{"formula": "pristine (100) surface of TiN", "case": "full inhibitor layer of dichlorodimethylsilane (bound by SiMe2Cl2 → SiC2H6Cl* + Cl*), 1.78 nm² supercell, coverage of 1.7 molecules/nm²", "xc": "r²SCAN+rVV10", "remark": "this method missed its lab check on layers' densities and losses; its electronic state is in doubt", "mean reaction energy per molecule [eV]": -1.72, "reaction energy of putting back the most weakly held molecule [eV]": -1.69}
{"formula": "amorphous Al2O3 with 7.2 OH per nm²", "case": "full inhibitor layer of (tert-butyl)(dimethylamino)dimethylsilane (bound by SiMe2(tBu)(NMe2) + H* → SiC6H15* + C2H7N), 1.11 nm² cell, 1.8 molecules per nm²", "xc": "optB88-vdW//r²SCAN+rVV10", "remark": "r2SCAN+rVV10 missed its lab check on layers' densities and losses; one patch of a glass that a learned potential made; the slab has a lower form; this layer may not form", "mean reaction energy per molecule [eV]": -1.37, "reaction energy of putting back the most weakly held molecule [eV]": -1.37}
{"formula": "model SiOCH: methylated a-SiO2, 2.8 Si-CH3 nm⁻², 1.4 OH nm⁻²", "case": "full inhibitor layer of phenol (bound by phenol → C6H5O* + H*, opening a bond of the surface), 1.45 nm² supercell, coverage of 3.4 molecules/nm²", "xc": "ωB97M-V//r²SCAN+rVV10", "remark": "r2SCAN+rVV10 missed its lab check on layers' densities and losses; one patch of a glass that a learned potential made; the slab may have a lower form; this layer may not form", "mean reaction energy per molecule [eV]": -0.84}
{"formula": "bare W(110)", "case": "full inhibitor layer of benzaldehyde (bound by benzaldehyde → C7H5O* + ½ H2), 1.48 nm² cell, 2.0 molecules per nm²", "xc": "optB88-vdW//r²SCAN+rVV10", "remark": "r2SCAN+rVV10 missed its lab check on layers' densities and losses", "mean reaction energy per molecule [eV]": -3.24, "reaction energy of putting back the most weakly held molecule [eV]": -3.21}
{"formula": "amorphous Si3N4 with 4.3 NH2 and 4.3 NH per 100 Å² of surface", "case": "full inhibitor layer of hexanethiol (bound by HexSH → C6H13S* + H*, opening a bond of the surface), 1.16 nm² supercell, coverage of 2.6 molecules/nm²", "xc": "HSE06-D3(BJ)//r²SCAN+rVV10", "remark": "r2SCAN+rVV10 missed its lab check on layers' densities and losses; one patch of a glass that a learned potential made; sensitive to the site; the slab has a lower form; this layer may not form", "mean reaction energy per molecule [eV]": -1.25, "reaction energy of putting back the most weakly held molecule [eV]": -0.80}
{"formula": "Cu (111), bare", "case": "full inhibitor layer of 2,2,6,6-tetramethyl-3,5-heptanedione (enol) (bound by Hthd → C11H19O2* + ½ H2), 1.48 nm² supercell, coverage of 1.3 molecules/nm²", "xc": "r²SCAN+rVV10", "remark": "this method missed its lab check on layers' densities and losses", "mean reaction energy per molecule [eV]": -0.92, "reaction energy of putting back the most weakly held molecule [eV]": -0.84}
{"formula": "amorphous HfO2 surface bearing 6.7 OH groups per nm²", "case": "full inhibitor layer of butanethiol (bound by BuSH + OH* → C4H9S* + H2O), 1.19 nm² supercell, coverage of 3.3 molecules/nm²", "xc": "r²SCAN+rVV10", "remark": "this method missed its lab check on layers' densities and losses; one patch of a glass that a learned potential made", "mean reaction energy per molecule [eV]": -0.12, "reaction energy of putting back the most weakly held molecule [eV]": -0.09}
{"formula": "Ru (0001), bare", "case": "full inhibitor layer of 1-hexyne (bound by BuCCH → C6H9* + ½ H2), 1.57 nm² supercell, coverage of 6.3 molecules/nm²", "xc": "r²SCAN+rVV10", "remark": "this method missed its lab check on layers' densities and losses", "mean reaction energy per molecule [eV]": -2.61, "reaction energy of putting back the most weakly held molecule [eV]": -2.05}
{"formula": "bare Mo(110)", "case": "full inhibitor layer of benzaldehyde (bound by benzaldehyde → C7H5O* + ½ H2), 1.54 nm² cell, 2.0 molecules per nm²", "xc": "RPBE//r²SCAN+rVV10", "remark": "r2SCAN+rVV10 missed its lab check on layers' densities and losses", "mean reaction energy per molecule [eV]": -1.37, "reaction energy of putting back the most weakly held molecule [eV]": -1.42}